DFT results

La-Pt-Pb compound La2Pt2Pb [No. 127]
functional: PBE
volume: 25.6 A^3/atom